Relaxed structures from a DFT study of the reaction H2* → 2 H* on Si-terminated tetragonal WSi2(112) precovered with 12.1 Si per nm²

They can include metastable forms and reference structures, such as a clean host or a free molecule. Learned potentials proposed many of the starting structures, and made any amorphous part.

A slab (Si75W24), relaxed in rev-vdW-DF2 with the first 48 atoms held:
99
Lattice="12.8777 0 0 -3.2607 9.6582 0 0 0 25" pbc="T T F"
Si 3.079 3.092 6
Si 9.518 3.092 6
Si -0.154 6.311 6
Si 6.285 6.311 6
Si 3.051 9.531 6
Si 9.49 9.531 6
Si 5.51 2.3 6.67
Si 11.949 2.3 6.67
Si 2.276 5.519 6.67
Si 8.715 5.519 6.67
Si -0.957 8.739 6.67
Si 5.482 8.739 6.67
W 1.479 1.485 7.322
W 7.918 1.485 7.322
W 4.685 4.705 7.322
W 11.124 4.705 7.322
W 1.451 7.924 7.322
W 7.89 7.924 7.322
Si 3.887 0.671 7.973
Si 10.326 0.671 7.973
Si 0.654 3.89 7.973
Si 7.093 3.89 7.973
Si 3.86 7.109 7.973
Si 10.299 7.109 7.973
Si 3.085 3.098 8.643
Si 9.524 3.098 8.643
Si -0.148 6.317 8.643
Si 6.29 6.317 8.643
Si 3.057 9.537 8.643
Si 9.496 9.537 8.643
W 5.493 2.283 9.294
W 11.932 2.283 9.294
W 2.26 5.503 9.294
W 8.699 5.503 9.294
W -0.973 8.722 9.294
W 5.465 8.722 9.294
Si 1.462 1.468 9.946
Si 7.901 1.468 9.946
Si 4.668 4.688 9.946
Si 11.107 4.688 9.946
Si 1.435 7.907 9.946
Si 7.874 7.907 9.946
Si 3.893 0.676 10.616
Si 10.332 0.676 10.616
Si 0.66 3.896 10.616
Si 7.099 3.896 10.616
Si 3.866 7.115 10.616
Si 10.304 7.115 10.616
W 3.082 3.094 11.286
W 9.516 3.095 11.307
W -0.156 6.314 11.307
W 6.288 6.314 11.287
W 3.05 9.534 11.307
W 9.494 9.533 11.287
Si 5.486 2.309 11.909
Si 11.943 2.269 11.933
Si 2.271 5.488 11.933
Si 8.692 5.528 11.909
Si -0.98 8.748 11.909
Si 5.477 8.707 11.933
Si 1.477 1.495 12.643
Si 4.681 4.713 12.645
Si 7.888 7.933 12.643
Si 7.903 1.47 12.663
Si 11.11 4.69 12.664
Si 1.437 7.909 12.663
W 3.909 0.693 13.221
W 10.323 0.679 13.225
W 0.651 3.898 13.225
W 7.115 3.912 13.221
W 3.856 7.118 13.225
W 10.32 7.132 13.22
Si 9.441 3.033 13.895
Si 3.137 3.106 13.878
Si -0.231 6.252 13.896
Si 6.34 6.322 13.877
Si 2.973 9.471 13.896
Si 9.545 9.54 13.876
Si 5.789 2.146 14.569
Si 11.726 2.592 14.627
Si 8.998 5.364 14.568
Si 2.054 5.812 14.627
Si -0.676 8.582 14.569
Si 5.257 9.035 14.627
Si 1.376 3.146 15.587
Si 4.581 6.374 15.589
Si 7.785 9.589 15.587
Si 3.34 1.235 15.701
Si 6.55 4.453 15.702
Si 9.753 7.67 15.7
Si 0.677 0.825 16.117
Si 3.884 4.053 16.125
Si 7.088 7.266 16.119
Si 5.341 2.374 16.939
Si 8.55 5.592 16.938
Si -1.126 8.806 16.938
Si 11.59 1.846 16.963
Si 1.913 5.064 16.963
Si 5.125 8.291 16.963
